DFT results

Calculations on SeTeZn2 [R3m, rhombohedral] (uniaxially strained by +1% along [0001]) with HSE06@PBE yield a calculated band gap of 1.3 eV. When unstrained ZnSe0.5Te0.5 (alloy, F-43m) is measured, the band gap is 2.3 eV. Calculations on AlMg [P2/m, monoclinic] (uniaxially strained by +1% along [001]) with r²SCAN yield a mean density of states in a window of roughly ±0.2 eV centred on EF of 0.425 states/eV per atom. Calculations on Br6K3P [Fm-3m, cubic] (at 1 gigapascals) with RPBE yield a calculated min. direct gap of 2.584 eV. Calculations on orthorhombic lanthanum dititanate [Cmc21, orthorhombic] with LDA yield a calculated min. direct gap of 2.970 eV. Measurements on La2Ti2O7 (monoclinic perovskite, P21) find a band gap of 3.8 eV. Calculations on β-diniobium nitride with PBEsol yield a mean density of states in a window of roughly ±0.2 eV centred on EF of 0.387 states/eV per atom. With MACE-MPA-0 (machine-learned potential), we obtain for Br2MoN2W [P-6m2, hexagonal] a volume per atom of 18 Å³/atom. With PET-OMat-S (machine-learned potential), we obtain for AlCu2Sb [Pmn21, orthorhombic] (uniaxially strained by +1.5% along [001]) an E_strained − E_unstrained of 1.162 meV/atom and a uniaxial stress (tension positive) of 1.393 GPa. With PBEsol, we obtain for GeP4Si2 [P21/m, monoclinic] ((100)-plane biaxial strain: -1.2%) a d_max from P to its first coordination shell of 2.356 Å and a (100) out-of-plane strain of 1.386 %.